At the r2SCAN ΔSCF on r2SCAN+rVV10 geometries level, a surface Mo atom (bonded to 10 Mo, and to C of the adsorbate; 0.1 Å above the adsorbate-free surface's top heavy atom) beside intact adsorbed CF2 on clean Mo(110) surface (coverage 0.89 per nm²) (remark: its lab check passed, but had no case like this; at best metastable, as a reacted form is lower) shows a Mo 3d5/2 BE (vs. E_F, one-point calibration to experiment) of 227.67 eV, a Mo 3d5/2 relative binding energy (substrate line set to zero) of -0.22 eV, an initial-state Mo 3d5/2 chemical shift referenced to the substrate signal of -0.17 eV and a final-state (screening) contribution to the Mo 3d5/2 binding energy shift from the substrate line of -0.05 eV.